* TiHfSc₄N₆ (C2, monoclinic): r2SCAN density 6.15 g/cm³, energy above competing phases 19 meV/atom, cohesive energy 6.79 eV/atom, states at Fermi level 0.22 per eV per atom